Computed values

| crystal | system | method | result |
|---|---|---|---|
| second transition state in the aqueous oxidation of the Si-Si bond of SiH(SiH3)(OH)-SiH3 (a cluster model of silicon) by H2O2 with HCl | 3 further explicit waters, etchant at 1 mol/L, its parts already together, multistep oxidation; at this point: 2 Si-O bonds form, Si-Si breaks, O-O breaks and H transfer | ωB97M-V/SMD//B3LYP-D4 | Wiberg bond index (WBI) for the Si-Si bond to the departing group 0.79; IAO-derived charge of the silicon center 0.75 e; charge of the departing Si atom in the intrinsic atomic orbital basis 0.40 e; bond order (Wiberg) of the nascent Si–O bond 0.05 |
| the first transition state in the aqueous oxidation of the Si-Si bond of Si(OH)3-Si(SiH3)(GeH3)2 (a cluster model of SiGe) by peracetic acid | 3 further explicit waters, etchant at 1 mol/L, multistep oxidation; at this point: Si-O forms and H transfer | ωB97M-V/SMD//B3LYP-D4 | Wiberg bond index (WBI) for the Si-Si bond to the departing group 0.87; IAO-derived charge of the silicon center 1.54 e; charge of the departing Si atom in the intrinsic atomic orbital basis -0.16 e; bond order (Wiberg) of the nascent Si–O bond 0.24 |
| the intermediate in the aqueous oxidation of the Si-Si bond of Si(SiH3)2F-SiH3 (a cluster model of silicon) by H2SO5 | 3 further explicit waters, etchant at 1 mol/L, its parts already together, multistep oxidation; at this point: adduct | ωB97M-V/SMD//B3LYP-D4 | Wiberg bond index (WBI) for the Si-Si bond to the departing group 0.91; IAO-derived charge of the silicon center 0.62 e; charge of the departing Si atom in the intrinsic atomic orbital basis 0.36 e; Si-O WBO (newly formed bond) 0.43 |
| second transition state in the aqueous cleavage of the Si-Si bond of Si(OH)3-SiH2CH3 (a cluster model of carbon-doped silicon) by water | 3 further explicit waters, in pure water, associative path; at this point: Si-Si breaks and 4 H transfers | ωB97M-V/SMD//B3LYP-D4 | Wiberg bond index (WBI) for the Si-Si bond to the departing group 0.22; IAO-derived charge of the silicon center 1.86 e; charge of the departing Si atom in the intrinsic atomic orbital basis 0.00 e |